Formula	Space group	Theory	Net magnetic moment [μB per atom]
Ni9GaB8	Cmcm, no. 63	revTPSS	0.00